Task: estimate the r²SCAN+rVV10 on r²SCAN geometries result for cleavage along the (100) plane of cubic BaZrO3 (barium zirconate) (space group Pm-3m) (cubic perovskite, interplanar spacing 2.10 Å at the cleavage plane, asymmetric termination with Zr+O on one face and Ba+O on the other) (remark: not checked against measurements; may depend on the slab's thickness).
Answer: relaxed work of separation (both faces together, in the 1×1 cell) 2.70 J/m² and rigid work of separation (both faces together, unrelaxed) 2.94 J/m²

Q: What does r²SCAN+rVV10 on r²SCAN geometries give for cleavage along the (100) plane of cubic FeAl (iron monoaluminide) (space group Pm-3m) (cut between planes 1.42 Å apart, Fe-terminated on one side and Al-terminated on the other, reconstructed in a 5.68 × 5.68 Å cell) (remark: not checked against measurements)?
A: The relaxed work of separation (both faces together, for the lowest structure found in r2SCAN) is 6.11 J/m².